## Sn16BeMg15O48 (space group R3)
r2SCANh results
calculated band gap with SOC: 4.28 eV
crystallographic density Dx: 5.66 g/cc
energy relative to competing phases: 33 meV per atom

## B32AsN31 (space group Imm2)
HSE06+D3 results
calculated band gap with SOC: 4.10 eV
crystallographic density Dx: 2.45 g/cc
energy relative to competing phases: 124 meV per atom

## ThH16F32N16O48Xe15 (space group Cm)
DFT-HSE06 results
calculated band gap with SOC: 2.09 eV

## LuAl7Si16O48 (space group P1)
DFT-HSE06 results
calculated band gap with SOC: 5.57 eV

## Sn16O31Se (space group Fmm2)
r2SCANh results
calculated band gap with SOC: 1.40 eV
crystallographic density Dx: 6.94 g/cc
energy relative to competing phases: 73 meV per atom

## Sn7TiMg16Ge8P32 (space group I-4)
r2SCANh results
calculated band gap with SOC: 1.82 eV
crystallographic density Dx: 3.17 g/cc
energy relative to competing phases: 29 meV per atom